Relaxed structures from a DFT study of Mn on Al's site at the 1/2⟨110⟩ 60° dislocation in Al (Fm-3m)

They can include metastable forms and reference structures, such as a clean host or a free molecule. Learned potentials proposed many of the starting structures, and made any amorphous part.

The defect in the dipole's cell (Al629Mn, net moment 1.8 μB), relaxed in PBEsol with the first 423 atoms held:
630
Lattice="43.3893 0 -0.7098 1.2841 27.7781 0.7352 0 0 8.5178" pbc="T T T"
Al 42.283 10.453 -0.291
Al 39.009 12.646 -0.262
Al 24.313 5.518 -0.17
Al 40.767 8.048 -0.192
Al 37.442 10.248 -0.186
Al 34.174 12.468 -0.155
Al 36.067 0.99 -0.058
Al 32.639 3.179 -0.118
Al 37.671 3.33 -0.068
Al 29.294 5.449 -0.14
Al 34.268 5.519 -0.109
Al 39.254 5.678 -0.104
Al 26.018 7.792 -0.125
Al 30.944 7.769 -0.119
Al 21.109 7.94 -0.125
Al 35.867 7.873 -0.133
Al 27.684 10.086 -0.096
Al 32.569 10.109 -0.125
Al 22.811 10.21 -0.08
Al 41.154 1.187 -0.003
Al 42.734 3.523 -0.03
Al 2.209 8.272 0.344
Al 3.698 10.674 0.251
Al 0.896 5.864 0.652
Al 2.873 1.386 0.794
Al 4.491 3.717 0.83
Al 39.265 24.295 0.781
Al 44.328 24.488 0.819
Al 40.845 26.63 0.753
Al 41.233 19.77 0.943
Al 42.745 22.14 0.854
Al 8.019 1.49 0.991
Al 42.991 15.171 1.014
Al 39.718 17.365 1.043
Al 13.153 1.408 1.09
Al 9.747 3.768 1.118
Al 6.125 5.994 1.135
Al 41.42 12.756 1.096
Al 38.171 14.949 1.142
Al 14.944 3.61 1.175
Al 21.814 5.596 1.242
Al 43.195 8.152 1.166
Al 39.868 10.345 1.187
Al 36.594 12.546 1.214
Al 35.153 3.246 1.332
Al 26.805 5.466 1.262
Al 31.78 5.468 1.298
Al 36.758 5.592 1.316
Al 16.768 5.804 1.251
Al 41.759 5.77 1.322
Al 11.492 6.012 1.274
Al 28.48 7.762 1.299
Al 33.406 7.808 1.298
Al 23.559 7.853 1.292
Al 18.676 8.045 1.302
Al 38.322 7.954 1.264
Al 13.914 8.303 1.338
Al 25.244 10.131 1.331
Al 30.127 10.079 1.312
Al 35.008 10.167 1.269
Al 38.609 1.086 1.392
Al 40.196 3.424 1.367
Al 9.278 8.399 1.398
Al 20.391 10.314 1.353
Al 15.6 10.571 1.396
Al 17.28 12.84 1.433
Al 10.841 10.766 1.463
Al 12.485 13.056 1.479
Al 14.131 15.335 1.505
Al 9.285 15.421 1.545
Al 15.8 17.611 1.541
Al 2.543 26.828 1.519
Al 4.59 8.361 1.597
Al 6.091 10.733 1.584
Al 7.673 13.087 1.55
Al 4.438 15.35 1.617
Al 1.169 17.57 1.647
Al 6.042 17.709 1.586
Al 10.927 17.733 1.557
Al 2.744 19.945 1.594
Al 12.593 20.028 1.586
Al 7.667 20.05 1.58
Al 4.342 22.299 1.57
Al 14.298 22.302 1.631
Al 9.317 22.37 1.6
Al 5.97 24.639 1.578
Al 7.621 26.969 1.622
Al 2.851 12.971 1.67
Al 10.992 24.67 1.651
Al 12.698 26.944 1.728
Al 1.298 10.569 1.763
Al 1.9 3.621 2.147
Al 38.295 26.529 2.14
Al 0.314 1.288 2.159
Al 3.465 5.945 2.217
Al 41.802 24.394 2.223
Al 43.389 26.731 2.198
Al 5.437 1.463 2.298
Al 43.678 19.864 2.326
Al 40.24 22.048 2.268
Al 7.12 3.751 2.441
Al 43.83 12.869 2.449
Al 42.132 17.473 2.403
Al 38.805 19.665 2.425
Al 15.714 1.298 2.523
Al 10.59 1.477 2.476
Al 42.283 10.453 2.548
Al 40.58 15.061 2.495
Al 17.508 3.488 2.596
Al 12.357 3.721 2.583
Al 40.767 8.048 2.648
Al 39.009 12.646 2.577
Al 32.639 3.179 2.722
Al 29.294 5.449 2.7
Al 24.312 5.518 2.669
Al 34.268 5.519 2.73
Al 19.304 5.694 2.663
Al 39.254 5.678 2.736
Al 14.176 5.92 2.684
Al 8.78 6.023 2.666
Al 26.018 7.792 2.714
Al 30.943 7.769 2.72
Al 21.109 7.94 2.714
Al 35.867 7.873 2.706
Al 16.274 8.166 2.736
Al 27.684 10.086 2.743
Al 32.569 10.109 2.714
Al 37.442 10.248 2.653
Al 34.174 12.468 2.684
Al 36.067 0.99 2.781
Al 41.154 1.187 2.837
Al 37.671 3.33 2.771
Al 42.734 3.523 2.809
Al 11.592 8.408 2.785
Al 22.811 10.21 2.76
Al 17.988 10.436 2.791
Al 13.221 10.698 2.846
Al 19.672 12.708 2.832
Al 6.946 8.365 2.88
Al 8.466 10.761 2.934
Al 14.886 12.964 2.875
Al 10.078 13.096 2.929
Al 16.541 15.235 2.907
Al 11.711 15.399 2.942
Al 5.264 13.044 3.023
Al 6.861 15.402 2.995
Al 3.602 17.651 3.031
Al 8.484 17.739 2.988
Al 13.367 17.689 2.969
Al 5.204 20.01 3.003
Al 15.051 19.967 3.008
Al 10.131 20.057 3.002
Al 1.852 22.226 2.984
Al 6.83 22.35 3.002
Al 11.806 22.353 3.037
Al 3.457 24.572 2.968
Al 8.481 24.676 3.034
Al 5.082 26.911 2.983
Al 3.698 10.674 3.091
Al 2.017 15.271 3.087
Al 13.506 24.626 3.097
Al 10.161 26.978 3.105
Al 2.209 8.272 3.184
Al 15.237 26.868 3.173
Al 0.896 5.864 3.491
Al 2.873 1.386 3.633
Al 39.265 24.295 3.62
Al 40.845 26.63 3.592
Al 4.491 3.717 3.669
Al 42.745 22.14 3.694
Al 44.328 24.488 3.658
Al 8.019 1.49 3.83
Al 41.233 19.77 3.782
Al 13.153 1.408 3.929
Al 41.42 12.756 3.935
Al 42.991 15.171 3.853
Al 39.718 17.365 3.882
Al 14.944 3.61 4.014
Al 9.747 3.768 3.958
Al 6.125 5.994 3.974
Al 43.195 8.152 4.005
Al 39.868 10.345 4.027
Al 38.171 14.949 3.981
Al 26.805 5.466 4.102
Al 31.78 5.468 4.137
Al 21.814 5.596 4.082
Al 16.768 5.804 4.09
Al 11.492 6.012 4.114
Al 28.48 7.762 4.138
Al 33.406 7.808 4.137
Al 23.559 7.853 4.131
Al 18.676 8.045 4.142
Al 38.322 7.954 4.104
Al 35.008 10.167 4.108
Al 36.594 12.546 4.053
Al 38.609 1.086 4.231
Al 35.153 3.246 4.171
Al 40.196 3.424 4.206
Al 36.758 5.592 4.155
Al 41.759 5.77 4.161
Al 13.914 8.303 4.177
Al 9.278 8.399 4.238
Al 25.244 10.131 4.17
Al 30.127 10.079 4.152
Al 20.391 10.314 4.192
Al 15.6 10.571 4.235
Al 10.841 10.766 4.302
Al 17.28 12.84 4.272
Al 12.485 13.056 4.318
Al 14.131 15.335 4.344
Al 4.59 8.361 4.436
Al 6.091 10.733 4.423
Al 7.673 13.087 4.389
Al 9.285 15.421 4.384
Al 15.8 17.611 4.38
Al 6.042 17.709 4.425
Al 10.927 17.733 4.397
Al 2.744 19.945 4.433
Al 12.593 20.028 4.425
Al 7.667 20.05 4.419
Al 4.342 22.299 4.409
Al 9.317 22.37 4.44
Al 5.97 24.639 4.417
Al 2.543 26.828 4.358
Al 2.851 12.971 4.509
Al 4.438 15.35 4.456
Al 1.169 17.57 4.487
Al 14.298 22.302 4.47
Al 10.992 24.67 4.49
Al 7.621 26.969 4.461
Al 1.298 10.569 4.602
Al 12.698 26.944 4.567
Al 0.314 1.288 4.998
Al 1.9 3.621 4.986
Al 38.295 26.529 4.98
Al 43.389 26.731 5.037
Al 5.437 1.463 5.137
Al 3.465 5.945 5.056
Al 40.24 22.048 5.107
Al 41.802 24.394 5.062
Al 42.132 17.473 5.243
Al 43.678 19.864 5.165
Al 10.59 1.477 5.316
Al 7.12 3.751 5.281
Al 43.83 12.869 5.289
Al 40.58 15.061 5.334
Al 38.805 19.665 5.265
Al 15.714 1.298 5.362
Al 17.508 3.488 5.436
Al 12.357 3.721 5.422
Al 42.283 10.453 5.387
Al 39.009 12.646 5.417
Al 29.294 5.449 5.539
Al 24.312 5.518 5.508
Al 19.304 5.694 5.502
Al 14.176 5.92 5.523
Al 8.78 6.023 5.506
Al 35.867 7.873 5.545
Al 40.767 8.048 5.487
Al 37.442 10.248 5.493
Al 34.174 12.468 5.523
Al 36.067 0.99 5.62
Al 32.639 3.179 5.561
Al 37.671 3.33 5.61
Al 42.734 3.523 5.648
Al 34.268 5.519 5.57
Al 39.254 5.678 5.575
Al 26.018 7.792 5.553
Al 30.944 7.769 5.56
Al 21.109 7.94 5.553
Al 16.274 8.166 5.576
Al 11.592 8.408 5.624
Al 27.684 10.086 5.582
Al 32.569 10.109 5.554
Al 22.811 10.21 5.599
Al 17.988 10.436 5.63
Al 41.154 1.187 5.676
Al 6.946 8.365 5.72
Al 13.221 10.698 5.685
Al 19.672 12.708 5.671
Al 14.886 12.964 5.714
Al 16.541 15.235 5.746
Al 8.466 10.761 5.773
Al 10.078 13.096 5.768
Al 6.861 15.402 5.835
Al 11.711 15.399 5.781
Al 8.484 17.739 5.827
Al 13.367 17.689 5.809
Al 5.204 20.01 5.842
Al 15.051 19.967 5.847
Al 10.131 20.057 5.841
Al 1.852 22.226 5.823
Al 6.83 22.35 5.841
Al 3.457 24.572 5.807
Al 5.082 26.911 5.823
Al 3.698 10.674 5.93
Al 5.264 13.044 5.863
Al 2.017 15.271 5.926
Al 3.602 17.651 5.871
Al 11.806 22.353 5.877
Al 13.506 24.626 5.936
Al 8.481 24.676 5.873
Al 10.161 26.978 5.945
Al 2.209 8.272 6.023
Al 15.237 26.868 6.012
Al 0.896 5.864 6.33
Al 40.845 26.63 6.432
Al 2.873 1.386 6.472
Al 4.491 3.717 6.508
Al 42.745 22.14 6.533
Al 39.265 24.295 6.459
Al 44.328 24.488 6.497
Al 41.233 19.77 6.622
Al 8.019 1.49 6.669
Al 42.991 15.171 6.692
Al 39.718 17.365 6.722
Al 13.153 1.408 6.769
Al 9.747 3.768 6.797
Al 6.125 5.994 6.814
Al 43.195 8.152 6.845
Al 41.42 12.756 6.775
Al 38.171 14.949 6.82
Al 14.944 3.61 6.853
Al 26.805 5.466 6.941
Al 21.814 5.596 6.921
Al 16.768 5.804 6.929
Al 38.322 7.954 6.943
Al 35.008 10.167 6.948
Al 39.868 10.345 6.866
Al 36.594 12.546 6.893
Al 35.153 3.246 7.01
Al 40.196 3.424 7.046
Al 31.78 5.468 6.976
Al 36.758 5.592 6.995
Al 41.759 5.77 7
Al 11.493 6.012 6.953
Al 28.48 7.762 6.977
Al 33.406 7.808 6.976
Al 23.559 7.853 6.971
Al 18.676 8.045 6.981
Al 13.914 8.303 7.016
Al 25.244 10.131 7.01
Al 30.127 10.079 6.991
Al 20.391 10.314 7.032
Al 38.609 1.086 7.071
Al 9.278 8.399 7.077
Al 15.6 10.571 7.074
Al 10.841 10.766 7.142
Al 17.28 12.84 7.112
Al 7.673 13.087 7.228
Al 12.485 13.056 7.157
Al 14.131 15.335 7.183
Al 9.285 15.421 7.223
Al 15.8 17.611 7.219
Al 10.927 17.733 7.236
Al 4.342 22.299 7.248
Al 2.543 26.828 7.197
Al 4.59 8.361 7.275
Al 6.091 10.733 7.262
Al 2.851 12.971 7.348
Al 4.438 15.35 7.295
Al 1.169 17.57 7.326
Al 6.042 17.709 7.265
Al 2.744 19.945 7.273
Al 12.593 20.028 7.264
Al 7.667 20.05 7.258
Al 14.298 22.302 7.31
Al 9.317 22.37 7.279
Al 5.97 24.639 7.256
Al 10.992 24.67 7.33
Al 7.621 26.969 7.301
Al 1.298 10.569 7.442
Al 12.698 26.944 7.406
Al 0.314 1.288 7.838
Al 1.9 3.621 7.826
Al 38.295 26.529 7.819
Al 3.465 5.945 7.895
Al 40.24 22.048 7.947
Al 41.802 24.394 7.901
Al 43.389 26.731 7.876
Al 5.437 1.463 7.977
Al 43.678 19.864 8.005
Al 7.12 3.751 8.12
Al 43.83 12.869 8.128
Al 42.132 17.473 8.082
Al 38.805 19.665 8.104
Al 15.714 1.298 8.202
Al 10.59 1.477 8.155
Al 40.58 15.061 8.174
Al 17.508 3.488 8.275
Al 12.357 3.721 8.262
Al 19.304 5.694 8.341
Al 8.78 6.023 8.345
Al 14.176 5.92 8.362
Al 16.274 8.166 8.415
Al 11.592 8.408 8.464
Al 17.988 10.436 8.47
Al 13.221 10.698 8.524
Al 19.672 12.708 8.511
Al 6.946 8.365 8.559
Al 8.466 10.761 8.613
Al 14.886 12.964 8.553
Al 10.078 13.096 8.607
Al 16.541 15.235 8.586
Al 11.711 15.399 8.621
Al 13.367 17.689 8.648
Al 3.457 24.572 8.647
Al 5.264 13.044 8.702
Al 6.861 15.402 8.674
Al 3.602 17.651 8.71
Al 8.484 17.739 8.667
Al 5.204 20.01 8.681
Al 15.051 19.967 8.687
Al 10.131 20.057 8.68
Al 1.852 22.226 8.663
Al 6.83 22.35 8.681
Al 11.806 22.353 8.716
Al 8.481 24.676 8.713
Al 5.082 26.911 8.662
Al 2.017 15.271 8.766
Al 13.506 24.626 8.776
Al 10.161 26.978 8.784
Al 15.237 26.868 8.852
Al 25.895 0.867 -0.291
Al 30.966 0.814 -0.182
Al 27.614 3.145 -0.202
Al 22.579 3.28 -0.241
Al 29.323 12.399 -0.081
Al 30.95 14.714 -0.08
Al 24.485 12.5 -0.042
Al 26.139 14.808 -0.013
Al 29.451 19.326 0.057
Al 24.795 19.61 0.138
Al 32.35 21.792 0.218
Mn 26.748 21.88 0.194
Al 28.623 23.97 0.276
Al 23.576 24.257 0.28
Al 25.404 26.425 0.349
Al 30.526 26.273 0.414
Al 34.046 24.057 0.618
Al 35.708 26.416 0.658
Al 37.704 21.957 0.796
Al 23.356 0.968 1.11
Al 18.264 1.183 1.107
Al 36.42 19.537 1.134
Al 28.429 0.827 1.161
Al 25.102 3.198 1.191
Al 20.048 3.378 1.175
Al 34.935 17.132 1.224
Al 33.503 0.886 1.306
Al 30.126 3.131 1.255
Al 31.751 12.41 1.308
Al 33.356 14.767 1.284
Al 26.898 12.43 1.36
Al 22.079 12.602 1.394
Al 28.535 14.737 1.376
Al 23.751 14.894 1.432
Al 30.187 17.016 1.382
Al 31.722 19.446 1.439
Al 18.951 15.119 1.47
Al 25.438 17.221 1.466
Al 20.643 17.401 1.516
Al 27.124 19.598 1.494
Al 29.374 21.711 1.55
Al 22.398 19.688 1.566
Al 17.508 19.874 1.585
Al 24.415 21.932 1.591
Al 19.293 22.122 1.635
Al 26.163 24.097 1.644
Al 31.284 23.95 1.74
Al 21.063 24.347 1.703
Al 16.021 24.547 1.694
Al 27.965 26.328 1.779
Al 22.853 26.549 1.773
Al 17.774 26.762 1.767
Al 33.107 26.293 1.97
Al 35.134 21.868 2.058
Al 36.693 24.197 2.143
Al 25.896 0.885 2.545
Al 20.812 1.07 2.528
Al 37.324 17.243 2.545
Al 27.617 3.147 2.636
Al 22.58 3.278 2.599
Al 35.767 14.841 2.634
Al 30.975 0.825 2.655
Al 32.55 17.075 2.734
Al 34.057 19.449 2.728
Al 29.321 12.403 2.759
Al 24.483 12.499 2.798
Al 30.946 14.715 2.76
Al 26.139 14.795 2.823
Al 27.794 17.101 2.838
Al 21.349 14.997 2.871
Al 23.043 17.283 2.916
Al 29.41 19.364 2.911
Al 18.229 17.505 2.951
Al 24.756 19.552 2.982
Al 19.952 19.775 2.996
Al 26.919 21.87 2.961
Al 21.807 22.029 3.048
Al 32.433 21.81 3.059
Al 16.793 22.219 3.058
Al 28.773 24.056 3.136
Al 23.634 24.223 3.106
Al 18.543 24.445 3.122
Al 30.546 26.299 3.248
Al 25.416 26.434 3.188
Al 20.317 26.652 3.188
Al 34.087 24.075 3.453
Al 35.715 26.423 3.496
Al 37.706 21.959 3.639
Al 18.265 1.182 3.946
Al 28.438 0.831 4.003
Al 23.359 0.962 3.952
Al 25.102 3.196 4.031
Al 20.047 3.38 4.014
Al 36.419 19.544 3.974
Al 33.512 0.893 4.149
Al 30.129 3.134 4.096
Al 31.751 12.409 4.147
Al 33.355 14.768 4.123
Al 34.933 17.135 4.063
Al 26.899 12.434 4.201
Al 22.077 12.597 4.233
Al 28.536 14.743 4.216
Al 30.177 17.033 4.218
Al 23.747 14.89 4.271
Al 18.949 15.116 4.31
Al 25.432 17.173 4.312
Al 31.709 19.466 4.268
Al 20.647 17.397 4.357
Al 27.092 19.519 4.378
Al 22.371 19.675 4.411
Al 17.513 19.877 4.427
Al 29.62 21.766 4.43
Al 24.363 21.921 4.454
Al 19.298 22.123 4.477
Al 26.2 24.13 4.516
Al 21.079 24.344 4.539
Al 16.022 24.547 4.533
Al 31.399 24.01 4.589
Al 27.983 26.362 4.619
Al 22.871 26.536 4.609
Al 17.774 26.763 4.605
Al 33.125 26.313 4.81
Al 35.121 21.872 4.899
Al 36.686 24.197 4.987
Al 25.896 0.878 5.39
Al 20.814 1.071 5.362
Al 22.58 3.278 5.438
Al 37.322 17.244 5.385
Al 30.976 0.826 5.499
Al 27.617 3.146 5.477
Al 35.766 14.842 5.473
Al 29.321 12.402 5.599
Al 24.483 12.498 5.637
Al 30.947 14.716 5.596
Al 32.546 17.08 5.57
Al 34.054 19.451 5.565
Al 26.139 14.789 5.669
Al 21.348 14.997 5.713
Al 27.797 17.09 5.69
Al 23.043 17.281 5.762
Al 18.229 17.506 5.789
Al 29.404 19.376 5.75
Al 24.755 19.554 5.809
Al 19.954 19.776 5.843
Al 32.406 21.804 5.913
Al 26.9 21.894 5.926
Al 21.807 22.029 5.893
Al 16.792 22.219 5.897
Al 28.783 24.062 5.939
Al 23.629 24.226 5.96
Al 18.545 24.445 5.957
Al 25.422 26.424 6.035
Al 20.316 26.654 6.026
Al 30.554 26.301 6.095
Al 34.056 24.074 6.297
Al 35.708 26.42 6.339
Al 37.699 21.959 6.477
Al 28.432 0.824 6.846
Al 23.36 0.963 6.789
Al 18.263 1.184 6.784
Al 36.417 19.543 6.815
Al 30.127 3.131 6.936
Al 25.103 3.195 6.872
Al 20.049 3.378 6.853
Al 34.934 17.134 6.903
Al 33.504 0.886 6.988
Al 26.898 12.427 7.041
Al 31.752 12.409 6.986
Al 33.356 14.769 6.961
Al 22.079 12.601 7.074
Al 28.537 14.733 7.06
Al 23.75 14.891 7.111
Al 30.184 17.022 7.053
Al 31.726 19.442 7.096
Al 18.951 15.119 7.151
Al 25.44 17.212 7.156
Al 20.644 17.4 7.196
Al 27.116 19.595 7.258
Al 22.398 19.688 7.255
Al 17.508 19.874 7.267
Al 29.344 21.733 7.306
Al 24.41 21.944 7.32
Al 19.292 22.121 7.319
Al 31.273 23.956 7.434
Al 26.173 24.097 7.401
Al 21.063 24.347 7.378
Al 16.021 24.547 7.372
Al 22.851 26.551 7.445
Al 17.774 26.762 7.444
Al 27.974 26.325 7.46
Al 35.102 21.871 7.736
Al 33.105 26.294 7.654
Al 36.682 24.194 7.825
Al 20.81 1.072 8.203
Al 37.323 17.242 8.222
Al 35.766 14.84 8.312
Al 32.549 17.075 8.411
Al 34.053 19.45 8.408
Al 27.797 17.118 8.528
Al 21.351 15.002 8.552
Al 23.045 17.288 8.596
Al 18.228 17.508 8.629
Al 19.966 19.781 8.679
Al 21.838 22.036 8.729
Al 16.789 22.22 8.737
Al 18.543 24.446 8.8
Al 20.308 26.659 8.867
